Computed values

the reactant complex of the gas-phase ligand exchange TiHI3 + AlH3 → TiH2I2 + AlH2I (singlet) was studied in ωB97X-D3(BJ), where its molar entropy at 298 K and 1 bar referenced to the isolated reactants equals -167.6 J/(mol K), its Ti–Al distance for the extra bond between the two reactants equals 2.46 Å, its bond order (Mayer) of the additional Ti···Al bonding interaction between the reactants equals 0.67, its Ti–H distance for the extra bond between the two reactants equals 1.90 Å, its bond order (Mayer) of the additional Ti···H bonding interaction between the reactants equals 0.39 and its H–Al distance for the extra bond between the two reactants equals 1.67 Å.

Within ωB97X-D3(BJ), an intermediate in the gas-phase ligand metathesis SnH₂Cl₂ + AlH₃ → SnH₃Cl + AlH₂Cl (singlet state, after bond formation but before bond cleavage) is found to have a molar entropy at 298 K and 1 bar referenced to the isolated reactants of -139.5 J/(mol K), a Sn–Al distance for the extra bond between the two reactants of 3.18 Å, a bond order (Mayer) of the additional Sn···Al bonding interaction between the reactants of 0.15 and a Hirshfeld group charge Q of the atoms originating from the first reactant of 0.13 e.